[PBEsol] Zr2TiS6, neutral V_S center (next to 1 Ti and 2 Zr) in a sheet, 27-atom supercell, referenced to the pure elements (remark: doubtful): defect formation energy = 2.40 eV
[rev-vdW-DF2] In3AlAs2Sb2 (P1), neutral Sb-on-In antisite (site 2 of 3), 32-atom cell, from the pure elements (remark: doubtful: it includes the strain energy of another functional's geometry): defect formation energy = 1.39 eV
[PET-MAD-S 1.6 (machine-learned potential)] ordered Sn0.1875Si0.8125 (Cm), neutral V_Si center (site 6 of 13), supercell size: 48 atoms, chemical potential limit: Si-rich: defect formation energy = 1.33 eV
[HSE06+D3(BJ)] Hf4TaSSe9 (P1), neutral Ta-on-Hf antisite (site 3 of 4), 30-atom cell, from the pure elements (remark: doubtful: it includes the strain energy of another functional's geometry): defect formation energy = 1.96 eV
[BEEF-vdW] Pd3Au7 (C2/m), neutral Pd vacancy (next to 12 Au), 30-atom cell, Au-rich (remark: doubtful: it includes the strain energy of another functional's geometry): defect formation energy = 0.37 eV
[MACE-MPA-0+D3(BJ) (machine-learned potential)] Zn6S2Se3Te (P-4m2), neutral Zn vacancy (site 3 of 3), 24-atom cell, from the pure elements: defect formation energy = 3.22 eV
[rev-vdW-DF2] TiPtS4 (P-3m1), neutral S_Pt center, 36-atom supercell, referenced to the pure elements (remark: doubtful: it includes the strain energy of another functional's geometry): defect formation energy = 1.99 eV
[LDA] MgCd4HgS6 (Cm), neutral Hg_Cd center (site 2 of 4), 36-atom supercell, referenced to the pure elements (remark: doubtful: it includes the strain energy of another functional's geometry): defect formation energy = 0.81 eV
[PET-MAD-S 1.6 (machine-learned potential)] ordered PbSe0.75Te0.25 (I4/mmm), neutral H_i center, 40-atom supercell, referenced to the pure elements: defect formation energy = 1.24 eV
[rVV10] W2Mo2S5Te3 (P3m1), neutral W vacancy (next to 3 S and 3 Te), 48-atom cell, from the pure elements: defect formation energy = 2.50 eV
[r2SCAN+D3(BJ)-ATM] Pd5Al6 (C2/m), neutral Pd_Al center (13-fold site), supercell size: 33 atoms, chemical potential limit: Al-rich: defect formation energy = 2.56 eV
[PBEsol] AuAg (P-3m1), neutral V_Ag center, supercell size: 36 atoms, chemical potential limit: Au-rich: defect formation energy = 0.82 eV
[r2SCAN] Ga2NAs (R3m), neutral V_As center, 28-atom supercell, referenced to the pure elements: defect formation energy = 0.55 eV
[PET-OMat-S (machine-learned potential)] Sc5SbTe5 (P-1), neutral V_Te center (site 1 of 3), 33-atom supercell, referenced to the pure elements: defect formation energy = 2.97 eV
[PBEsol+D3(BJ)] orthorhombic BaH4P2O8, neutral V_H center (site 2 of 2), 60-atom supercell, referenced to the pure elements (remark: doubtful: it includes the strain energy of another functional's geometry): defect formation energy = 3.21 eV
[PBEsol] InB3N4 (P3m1), neutral B_i center, 32-atom supercell, referenced to the pure elements: defect formation energy = -0.24 eV
[LDA] YGaAl2N4 (Pm), neutral V_N center (next to 1 Al, 2 Ga and 1 Y), 32-atom supercell, referenced to the pure elements (remark: doubtful: it includes the strain energy of another functional's geometry): defect formation energy = 3.51 eV
[HSE06] InWO4F (C2/m), neutral V_O center (site 1 of 3), 42-atom supercell, referenced to the pure elements: defect formation energy = 4.59 eV
[r2SCAN+D3(BJ)] TiSi3O8 (P3), neutral O vacancy (site 1 of 4), 36-atom cell, from the pure elements: defect formation energy = 5.58 eV
[BLYP] Hf3ZrC3N (Cm), neutral V_N center (next to 3 Hf and 3 Zr), 48-atom supercell, referenced to the pure elements (remark: doubtful: it includes the strain energy of another functional's geometry): defect formation energy = 3.50 eV
[r2SCAN] ordered Cd2Sn0.5Ge0.5O4 (C2/m), neutral V_O center (next to 3 Cd and 1 Sn), 28-atom supercell, referenced to the pure elements: defect formation energy = 3.33 eV
[r2SCAN] Ti6PtGe2 (P-62m), neutral Pt-on-Ti antisite (6-fold site), 27-atom cell, from the pure elements: defect formation energy = -0.30 eV
[r2SCAN+rVV10] MnIr7 (I4/mmm), neutral V_Ir center (site 3 of 3), supercell size: 32 atoms, chemical potential limit: Ir-rich (remark: doubtful: it includes the strain energy of another functional's geometry): defect formation energy = 2.10 eV
[r2SCAN] HfS2 (Fd-3m), neutral S vacancy, 24-atom cell, S-rich: defect formation energy = 4.07 eV